DFT results

ZrCo6Ga6 in Immm
functional: r2SCAN
mismatch between the occupied Co d states and those of Pd: 0.28 eV

MgCo6Ge6 in P6/mmm
functional: r2SCAN
mismatch between the occupied Co d states and those of Pd: 0.58 eV

W<sub>6</sub>Co<sub>6</sub>Be in R-3m
functional: r2SCAN
mismatch between the occupied Co d states and those of Pd: 0.32 eV